{"formula": "MoVS4 (molybdenum vanadium sulfide)", "sg": "P-6m2", "case": "(0001)-plane biaxial strain: +1%", "xc": "PBE+D3(BJ)", "total magnetic moment per atom [Bohr magnetons per atom]": 0.13}
{"formula": "Mn4InAlC2 (manganese indium aluminum carbide)", "sg": "P-6m2", "xc": "GGA-PBE", "total magnetic moment per atom [Bohr magnetons per atom]": 0.97}
{"formula": "PtNi6 intermetallic", "sg": "R-3m", "case": "spin-polarized, FM", "xc": "GGA-PBE", "total magnetic moment per atom [Bohr magnetons per atom]": 0.59}
{"formula": "Cs6CoZnCl10", "sg": "I-42m", "case": "-1.6% uniaxial strain along [110]", "xc": "GGA-PBEsol", "total magnetic moment per atom [Bohr magnetons per atom]": 0.17}
{"formula": "MnRhCd2", "sg": "Fm-3m", "case": "at 4.5 GPa", "xc": "GGA-PBE", "total magnetic moment per atom [Bohr magnetons per atom]": 0.90}
{"formula": "Li2MnF6 (lithium manganese fluoride)", "sg": "P-31m", "xc": "GGA-PBEsol", "total magnetic moment per atom [Bohr magnetons per atom]": 0.33}
{"formula": "ScV3As5 (scandium vanadium arsenide)", "sg": "P-62m", "case": "external pressure of 6 GPa", "xc": "GGA-PBEsol", "total magnetic moment per atom [Bohr magnetons per atom]": 0.23}
{"formula": "Fe2Pt3Pd3 intermetallic", "sg": "P4mm", "case": "(001)-plane biaxial strain: +1.6%", "xc": "GGA-PBEsol", "total magnetic moment per atom [Bohr magnetons per atom]": 1.05}